Relaxed structures from a DFT study of the reaction Al(CH3)3* → Al(CH3)2* + CH3* on Al-terminated θ-CuAl2(001) precovered with 3.8 (Cp) per nm²

They can include metastable forms and reference structures, such as a clean host or a free molecule. Learned potentials proposed many of the starting structures, and made any amorphous part.

A slab (Al80C35Cu30H35), relaxed in rev-vdW-DF2 with the first 60 atoms held:
180
Lattice="13.5152 0 0 0 13.5152 0 0 0 27.5" pbc="T T F"
Al 2.275 0.068 6
Al 5.474 0.428 6
Al 13.447 2.275 6
Al 3.131 2.635 6
Al 7.681 2.771 6
Al 10.88 3.131 6
Al 5.338 4.978 6
Al 8.537 5.338 6
Al 13.087 5.474 6
Al 2.771 5.834 6
Al 10.744 7.681 6
Al 0.428 8.041 6
Al 4.978 8.177 6
Al 8.177 8.537 6
Al 2.635 10.384 6
Al 5.834 10.744 6
Al 10.384 10.88 6
Al 0.068 11.24 6
Al 8.041 13.087 6
Al 11.24 13.447 6
Cu 0 0 7.218
Cu 9.461 1.352 7.218
Cu 5.406 2.703 7.218
Cu 1.352 4.055 7.218
Cu 10.812 5.406 7.218
Cu 6.758 6.758 7.218
Cu 2.703 8.109 7.218
Cu 12.164 9.461 7.218
Cu 8.109 10.812 7.218
Cu 4.055 12.164 7.218
Al 3.987 0.924 8.435
Al 7.186 1.284 8.435
Al 11.736 1.419 8.435
Al 1.419 1.779 8.435
Al 9.393 3.627 8.435
Al 12.591 3.987 8.435
Al 3.627 4.122 8.435
Al 6.826 4.482 8.435
Al 1.284 6.33 8.435
Al 4.482 6.69 8.435
Al 9.033 6.826 8.435
Al 12.232 7.186 8.435
Al 6.69 9.033 8.435
Al 9.889 9.393 8.435
Al 0.924 9.529 8.435
Al 4.122 9.889 8.435
Al 12.096 11.736 8.435
Al 1.779 12.096 8.435
Al 6.33 12.232 8.435
Al 9.529 12.591 8.435
Cu 0 0 9.653
Cu 9.461 1.352 9.653
Cu 5.406 2.703 9.653
Cu 1.352 4.055 9.653
Cu 10.812 5.406 9.653
Cu 6.758 6.758 9.653
Cu 2.703 8.109 9.653
Cu 12.164 9.461 9.653
Cu 8.109 10.812 9.653
Cu 4.055 12.164 9.653
Al 0.128 11.226 10.73
Al 5.472 0.419 10.803
Al 13.434 2.306 10.838
Al 3.105 2.573 10.834
Al 7.714 2.796 10.809
Al 13.071 5.453 10.824
Al 10.674 7.688 10.793
Al 0.431 7.986 10.796
Al 5.03 8.245 10.833
Al 8.154 8.557 10.821
Al 2.645 10.395 10.815
Al 7.991 13.086 10.766
Al 11.251 13.386 10.824
Al 2.302 0.055 10.92
Al 10.854 3.16 10.919
Al 5.372 4.972 10.9
Al 8.575 5.363 10.87
Al 2.749 5.83 10.94
Al 5.864 10.762 10.919
Al 10.377 10.878 10.868
Cu 9.478 1.334 12.077
Cu 5.435 2.676 12.133
Cu 6.858 6.775 12.133
Cu 12.158 9.482 12.088
Cu 8.106 10.8 12.147
Cu 4.098 12.157 12.058
Cu 0.061 13.503 12.102
Cu 1.333 4.107 12.191
Cu 10.782 5.402 12.153
Cu 2.715 8.082 12.151
Al 11.829 1.51 12.935
Al 7.209 1.121 13.037
Al 4.564 6.644 12.998
Al 12.289 7.212 12.965
Al 0.985 9.672 12.971
Al 9.539 12.597 13.022
Al 3.622 3.975 13.105
Al 7.068 4.394 13.054
Al 4.099 9.909 13.099
Al 1.373 1.807 13.178
Al 9.94 9.32 13.156
Al 12.494 11.638 13.199
Al 4.395 0.738 13.334
Al 9.533 3.527 13.445
Al 6.335 12.09 13.408
Al 1.892 12.163 13.351
Al 12.748 4.561 13.466
Al 9.108 6.73 13.527
Al 7.255 8.842 13.473
Al 1.326 6.515 13.564
C 11.758 2.269 14.794
C 5.008 10.021 14.9
C 3.269 0.598 15.027
C 4.556 5.812 15.007
C 2.078 1.59 15.127
H 10.439 0.21 15.249
C 10.332 2.711 15.211
C 12.6 3.496 15.231
C 3.825 4.543 15.227
C 6.176 9.059 15.229
C 5.644 11.395 15.223
C 11.856 11.965 15.239
C 10.57 12.65 15.163
C 2.522 12.765 15.209
H 6.733 6.236 15.32
H 11.675 6.251 15.252
H 9.607 1.891 15.355
H 2.355 2.604 15.437
H 0.145 3.265 15.414
C 5.919 5.521 15.362
H 4.069 6.742 15.361
C 9.565 11.693 15.391
H 12.075 1.429 15.455
H 2.76 4.543 15.461
H 9.213 5.239 15.466
H 0.199 7.322 15.498
H 5.843 8.047 15.489
H 8.5 11.891 15.478
H 4.929 12.187 15.475
H 12.777 12.487 15.514
C 9.432 6.311 15.594
H 2.226 9.051 15.582
C 10.175 10.419 15.574
C 11.567 10.603 15.557
H 3.14 11.924 15.552
C 4.748 3.602 15.736
C 1.241 7.01 15.681
H 4.212 9.83 15.655
H 12.311 9.823 15.718
C 6.028 4.189 15.775
C 10.841 6.664 15.814
H 3.918 0.739 15.925
H 9.658 9.508 15.866
H 4.518 2.583 16.034
C 1.154 0.923 16.082
H 6.947 3.695 16.092
C 2.155 8.085 16.082
C 1.429 13.113 16.14
C 6.882 9.76 16.333
C 6.571 11.077 16.326
C 10.591 3.521 16.416
C 11.868 3.977 16.424
H 0.368 1.435 16.639
C 1.417 5.975 16.709
C 8.731 6.953 16.711
H 0.852 5.047 16.762
H 0.923 12.383 16.775
H 7.672 6.855 16.938
C 10.946 7.487 16.911
H 7.591 9.28 17.003
H 6.964 11.822 17.023
H 9.837 3.774 17.164
H 12.278 4.657 17.17
C 2.866 7.68 17.188
H 11.869 7.911 17.31
C 9.636 7.655 17.474
C 2.403 6.371 17.577
H 3.647 8.252 17.693
H 2.791 5.791 18.414
H 9.405 8.242 18.364
